1. Al(CH3CH(CH2)CH3)3 adsorbed on Al/Sc-terminated Al3Sc(111) precovered with 2.0 Me-amd per nm², 2.03 nm² cell, Me-amd: N,N'-dimethylacetamidinate: rev-vdW-DF2 (remark: this method missed its lab check on clean surfaces) E_ads (negative if bound) -0.72 eV, shift in adsorption energy vs. the clean surface (positive if weaker) 0.85 eV
2. β-N4Si3 (#176), Fe_i, neutral, 2 unpaired electrons, 1e20 defects/cm³, 300 K, relaxation-time approximation: r2SCAN + T-matrix and Boltzmann transport (remark: this method missed its lab check; leaves out scattering by the defect's spin or reorientation; may not be converged in the phonon mesh; this method makes the pure crystal's conductivity far too high; rough, as an atom is too loosely held to be harmonic) phonon frequency at 50% cumulative lattice thermal conductivity 4.7 THz, phonon MFP at 50% thermal conductivity accumulation 230 nm
3. 5L MoSe2 with layer sequence AbA–BcB–CaC–BcB–CaC (bottom to top), sites lettered from the bottom, anions in capitals: r2SCAN+rVV10 (remark: not checked against measurements) binding energy per pair of adjacent layers 21.73 meV/Å²
4. Si, (Ga_Si + Au_Si) complex, charge -1, spin 1/2, about Cs symmetry, nucleus: Si with 4 Si at 2.32 to 2.36 Å, 4.69 Å from the atom with the most spin, mean of 2 alike: hybrid DFT (HSE06) atomic spin population (Voronoi partitioning) 0.016 electrons, net s-electron spin within the atom's projector augmented-wave sphere 0.002 electrons, p-orbital spin population in the atom's PAW sphere 0.007 electrons
5. amorphous ternary oxide containing gallium and zinc in a mole ratio of 5 to 1, Ga atom (bonded to 5 O; 3.03 Å from the defect) at interstitial H (charge -1; as H on metal; nearest metals Ga at 1.5 Å, Zn at 2.0 Å, Ga at 3.0 Å, Ga at 3.3 Å and Ga at 3.3 Å): HSE06 on r2SCAN geometries (remark: such values missed their lab check; a learned potential made the glass; usually not the lowest form at this charge; includes a lasting rearrangement of the glass) ⁷¹Ga C_Q 7.5 MHz
6. Co adatom on single-layer 1T-PtS2: rev-vdW-DF2 (remark: the same calculation in r2SCAN+rVV10 missed its lab check on barriers) hopping diffusion barrier E_hop along the lowest-barrier direction 0.245 eV
7. Si dangling bond with two Si and one O back bonds near the Si(001)/HfSiO4 interface, 0.6 Å into the Si from interface 2, the lower (001) face of Si against HfSiO4, total charge 0, reaction: Si• + H2S → Si-SH + H: r2SCAN+rVV10 (remark: one path at one site in one model; the bonds that change differ from those named; the released atom ends up bonded, not free; not checked against measurements) saddle-point energy relative to the neutral dangling bond and H2S at infinite separation 0.78 eV, formation energy of the final state from the neutral dangling bond and gas-phase H2S -0.11 eV
8. free-standing (011) slab of nonpolar orthorhombic (Pbcn) Hf0.5Zr0.5O2 with 8 cation layers, indexed on a 4.9 × 5.7 × 5.2 Å cell, Hf and Zr in alternate planes, with 3 H2O taken up on each face per 38 Å² cell: r2SCAN+rVV10 (remark: not checked against measurements; sensitive to the arrangement of H) relative change in interlayer spacing from the bulk value for cation layers 7 and 8 (layer 1 at the face with the higher vacuum level) -0.2 %
9. gas-phase insertion TS for SiHCl3 + SiHCl → SiH2ClSiCl3, singlet path: ωB97X-D3(BJ) breaking Si–H bond length 1.64 Å, Mayer bond index of the breaking Si···H bond 0.50, forming Si–Si bond length 2.38 Å, Si-Si Mayer bond order (forming bond) 0.76, d(Si–H) of the forming bond 1.78 Å, Si–H Mayer bond order (forming bond) 0.43
10. O interstitial in amorphous In-Ga-Zn-O (In:Ga:Zn = 4:1:1), mean over sites: hybrid DFT (HSE06) (remark: a learned potential made the glass; not checked against measurements; it may sooner change its charge at most sites; a lower hop is often missed) lowest single-hop barrier (charge -2, the spare oxide ion moves on) 0.98 eV, lowest single-hop barrier (charge 0, the O-O bond passes to another pair of O) 1.40 eV
11. Pt2Si (I4/mmm), cleavage on the (110) plane, cut between atomic planes 1.39 Å apart, with Pt outermost on one side and Si on the other: DFT (r2SCAN) cohesive stress at a rigid separation of 0.15 Å 19.8 GPa, cohesive stress at a rigid separation of 0.3 Å 30.3 GPa, cohesive stress at a rigid separation of 0.38 Å 31.4 GPa, cohesive stress at a rigid separation of 0.45 Å 31.0 GPa, cohesive stress at a rigid separation of 0.6 Å 29.1 GPa, cohesive stress at a rigid separation of 0.8 Å 25.5 GPa
12. rhombohedral perovskite AlLaO3, (H_i + Mg_Al) complex, charge -2, C1 symmetry, local vibrational mode: the 2nd highest of 3: DFT (r2SCAN) (remark: may depend on the cell's size and k-points) change in harmonic wavenumber upon deuteration at the defect's H site -313.9 cm-1, ν(H)/ν(D) (harmonic, H → D at the defect) 1.367
13. N2H4* → NH2NH* + H* on Ru(10-15) precovered with 0.6 cymene nm⁻², 1.69 nm² cell, cymene: p-cymene: rev-vdW-DF2 (remark: this method missed its lab check on clean surfaces' barriers; the search may have missed a lower arrangement of the layer) barrier height from the adsorbed reactant to the transition state 0.61 eV, transition-state energy relative to the separately adsorbed products 1.03 eV
14. amorphous ternary oxide containing indium and gallium in a mole ratio of 1 to 1, O atom (bonded to 1 In and 2 Ga; 3.50 Å from the defect) at interstitial H (charge +1; as a hydroxyl; nearest metals Ga at 2.4 Å, Ga at 2.7 Å, In at 2.8 Å, In at 2.8 Å and In at 2.8 Å): HSE06 on r2SCAN geometries (remark: such values missed their lab check; a learned potential made the glass) ¹⁷O quadrupole coupling C_Q (eQV_zz/h) 5.43 MHz
15. the reaction Mo((CH3)3CN)2Cl2* → Mo(CH3C(CH2)(CH3)N)((CH3)3CN)Cl2* + H* on Mo(110) precovered with 2.3 (CH3)3CN per nm², 1.75 nm² cell: harmonic transition-state theory on r2SCAN+rVV10//rev-vdW-DF2 (remark: the same calculation in rev-vdW-DF2 missed its lab check on clean surfaces' barriers; it may split as it lands; may be too fast, as any rise to the separated fragments isn't counted) base-10 logarithm of the forward reaction rate constant in s⁻¹ at 200 °C 6.4, base-10 logarithm of the forward reaction rate constant in s⁻¹ at 300 °C 7.6, base-10 logarithm of the forward reaction rate constant in s⁻¹ at 400 °C 8.5
16. CdBr2(s) → CdBr2(g), layered structure, space group R-3m, 1 formula unit per primitive cell: rev-vdW-DF2 (remark: this method missed its lab check on differences between like compounds; probably too high, as the crystal has no thermal expansion or disorder; the volume may be wrong, to judge by measurements) Δ_subS at 298 K and 1 bar 168 J/(mol K)
17. a C vacancy near the interface of SiO2 on 4H-SiC(1-100), 3.7 Å into the 4H-SiC from interface 1, at a site bonded to 4 Si: HISS (remark: one site in one model; shallow levels aren't counted) thermodynamically stable charge state with EF at the 4H-SiC valence band maximum 2 e, stable charge state at the CBM of 4H-SiC -2 e
18. the gas-phase protolysis Mo(CH2CHCH2)4 + CH3OH → Mo(CH2CHCH2)3(CH3O) + CH3CHCH2: r2SCAN-D4//ωB97X-D3(BJ) (remark: the same calculation in ωB97M-V missed its lab check on transition metals' reaction enthalpies) reaction enthalpy ΔHr (298 K) -31.6 kJ/mol
19. ferroelectric orthorhombic HfO2, Sc_Hf, net spin 1 μB at charge 0 and 0 μB at charge -1: r2SCAN + one-dimensional multiphonon theory with HSE06 coupling (remark: the same atoms are lower as another defect; from an extrapolated curve; such values missed their lab check badly, and real capture can be far faster) hole-capture cross section of the -1 charge state at 300 K, direct multiphonon process 7.1e-16 cm²
20. α-cristobalite SiO2(101) with 4.9 Q³ silanols/nm², C atom (in C7H9MgO3; bonded to O and 3 C) of the adsorbed product of the step O-Mg(EtCp)* + O3 → O-Mg(EtCpO3)* (earlier: Mg(EtCp)2 binds at O-H and loses EtCp as EtCpH), coverage 0.61 per nm²: r2SCAN ΔSCF on r2SCAN+rVV10 geometries (remark: its lab check passed, but had no case like this; the product may have lower forms) C 1s core ionization energy (relative to the vacuum level of the surface with no adsorbate, calibrated using one experimental peak) 291.24 eV
21. gaseous AsEt3, name: triethylarsine: binary-encounter-Bethe (BEB) theory on Hartree-Fock orbitals with an ωB97M-V threshold (remark: this method missed its lab check) maximum total electron-impact ionization cross section 20.7 Å²
22. addition Mo((CH3)3CN)2(N(CH3)2)2(g) + N2H4(g) → Mo((CH3)3CNH)((CH3)3CN)(N(CH3)2)2(NH2NH)(g): PW6B95-D3(BJ)//ωB97X-D3(BJ) (remark: not checked against measurements) reaction enthalpy ΔHr (298 K) 17.1 kJ/mol
23. gaseous CF3CHF, name: 1,2,2,2-tetrafluoroethyl radical: binary-encounter-Bethe (BEB) theory on G0W0 levels//ωB97X-D3(BJ) (remark: not checked against measurements) total electron ionization cross section at 100 eV 8.09 Å², total electron ionization cross section at 200 eV 7.44 Å², total electron ionization cross section at 500 eV 4.93 Å², total electron ionization cross section at 1000 eV 3.14 Å²
24. In-Ga-Zn oxide (amorphous, 10:1:1 metal atomic ratio), O atom (bonded to 3 In and 1 Ga at 1.87 to 2.34 Å), defect-free, quenched sample 7: DFT (r2SCAN) (remark: such values missed their lab check; a learned potential made the glass) ¹⁷O quadrupole coupling C_Q (eQV_zz/h) -2.70 MHz, quadrupolar asymmetry 0.74